DFT results

With r2SCAN, we obtain for S on Si's site next to interstitial Cl in diamond cubic Si (Fd-3m) (net spin 0 μB at charge +1 and 1 μB at charge 0) (remark: it has rearranged away from the named sites; one vibration describes it poorly; other motions may carry the capture; from an extrapolated curve; such barriers missed their lab check, and real ones can be far lower) a ΔE$_{b}$ for h⁺ capture (Marcus), initial charge state 0 of 0.10 eV.
With HSE06, we obtain for W on Si's site in 4H-SiC (P63mc) (on the quasi-cubic site of Si, net spin 0 μB at charge +2 and 1 μB at charge +1) (remark: such barriers missed their lab check, and real ones can be far lower) a Marcus-theory energy barrier to electron capture, initial charge +2 of 2.36 eV, a height of the crossing point above the initial-state minimum in the configuration coordinate diagram, hole capture at q = +1 of 0.36 eV and a ΔE$_{b}$ for h⁺ capture (Marcus), initial charge state +1 of 0.37 eV.
Calculations on the Ge$_{\mathrm{N}}$ defect in beta-trisilicon tetranitride (P6$_{3}$/m) (on the N site with 3 Si neighbours at a mean 1.73 Å, net spin 0 μB at charge +1 and 1 μB at charge 0) with r2SCAN (remark: one charge is never the lowest (negative U); such barriers missed their lab check, and real ones can be far lower) yield a Marcus-theory energy barrier to electron capture, initial charge +1 of 0.25 eV.
Calculations on the Hf$_{\mathrm{Al}}$ defect in α-aluminum(III) oxide (R$\bar{3}$c) (net spin 1 μB at charge 0 and 0 μB at charge -1) with HSE06 (remark: one vibration describes it poorly; from an extrapolated curve; such barriers missed their lab check, and real ones can be far lower) yield a Marcus-theory energy barrier to electron capture, initial charge 0 of 0.27 eV.
Calculations on the B$_{\mathrm{i}}$ defect in monoclinic hafnium(IV) oxide (net spin 0 μB at charge +1 and 1 μB at charge 0) with r2SCAN (remark: one charge is never the lowest (negative U); the host also self-traps holes; from an extrapolated curve; such barriers missed their lab check, and real ones can be far lower) yield a ΔE$_{b}$ for h⁺ capture (Marcus), initial charge state 0 of 1.89 eV.
With HSE06, we obtain for the Li$_{\mathrm{Ga}}$ defect in monoclinic gallium sesquioxide (on the Ga site with 4 O neighbours at a mean 1.84 Å, net spin 2 μB at charge 0 and 1 μB at charge -1) (remark: the carrier changes its orbital on the way; such barriers missed their lab check, and real ones can be far lower) a Marcus-theory energy barrier to electron capture, initial charge 0 of 0.68 eV.
With DD-r2SCAN, we obtain for the Pt$_{\mathrm{i}}$ defect in gallium mononitride (net spin 0 μB at charge +2 and 1 μB at charge +1) (remark: a lower electronic state was found; other motions may carry the capture; such barriers missed their lab check, and real ones can be far lower) a Marcus-theory energy barrier to electron capture, initial charge +2 of 1.08 eV.
With HISS, we obtain for the Li$_{\mathrm{In}}$ defect in bixbyite diindium trioxide (Ia$\bar{3}$) (on the In site with 6 O neighbours at a mean 2.19 Å, net spin 1 μB at charge +1 and 0 μB at charge 0) (remark: the same atoms are lower as another defect; the carrier changes its orbital on the way; the host also self-traps holes; such barriers missed their lab check, and real ones can be far lower) a ΔE$_{b}$ for h⁺ capture (Marcus), initial charge state 0 of 0.00 eV.
Calculations on the Vac$_{\mathrm{O}}$ defect in zinc monoxide (net spin 1 μB at charge +1 and 0 μB at charge 0) with HSE06 (remark: one charge is never the lowest (negative U); such barriers missed their lab check, and real ones can be far lower) yield a Marcus-theory energy barrier to electron capture, initial charge +1 of 0.00 eV, a height of the crossing point above the initial-state minimum in the configuration coordinate diagram, hole capture at q = 0 of 0.03 eV and a ΔE$_{b}$ for h⁺ capture (Marcus), initial charge state 0 of 0.02 eV.
Calculations on the Ag$_{\mathrm{i}}$ defect in low quartz (silicon(IV) oxide) (net spin 0 μB at charge +1 and 1 μB at charge 0) with HISS (remark: one charge is never the lowest (negative U); one vibration describes it poorly; such barriers missed their lab check, and real ones can be far lower) yield a Marcus-theory energy barrier to electron capture, initial charge +1 of 0.00 eV.
Calculations on a vacancy of In next to a vacancy of O in InGaZnO4 (P2/m) (with its cations ordered, on the In site with 6 O neighbours at a mean 2.19 Å and the O site with 3 In + 1 Zn neighbours at a mean 2.12 Å, net spin 2 μB at charge +1 and 1 μB at charge 0) with HSE06 (remark: one charge is never the lowest (negative U); the carrier changes its orbital on the way; from an extrapolated curve; such barriers missed their lab check, and real ones can be far lower) yield a Marcus-theory energy barrier to electron capture, initial charge +1 of 0.46 eV and a ΔE$_{b}$ for h⁺ capture (Marcus), initial charge state 0 of 0.11 eV.
Calculations on the Rh$_{\mathrm{Ge}}$ defect in germanium (net spin 1 μB at charge 0 and 0 μB at charge -1) with HSE06 (remark: such barriers missed their lab check, and real ones can be far lower) yield a Marcus-theory energy barrier to electron capture, initial charge 0 of 0.04 eV and a ΔE$_{b}$ for h⁺ capture (Marcus), initial charge state -1 of 0.08 eV.
Calculations on the Pt$_{\mathrm{Si}}$ defect in zinc-blende Si$_{0.5}$Ge$_{0.5}$ (F$\bar{4}$3m) (an ordered alloy, net spin 1 μB at charge +1 and 2 μB at charge 0) with r2SCAN (remark: the same atoms are lower as another defect; the spin is unsure; other motions may carry the capture; the carrier changes its orbital on the way; such barriers missed their lab check, and real ones can be far lower) yield a Marcus-theory energy barrier to electron capture, initial charge +1 of 1.24 eV and a ΔE$_{b}$ for h⁺ capture (Marcus), initial charge state 0 of 0.18 eV.
With r2SCAN, we obtain for the N$_{\mathrm{Al}}$ defect in aluminium nitride (net spin 1 μB at charge +1 and 0 μB at charge 0) (remark: the carrier changes its orbital on the way; one vibration describes it poorly; such barriers missed their lab check, and real ones can be far lower) a ΔE$_{b}$ for h⁺ capture (Marcus), initial charge state 0 of 0.07 eV.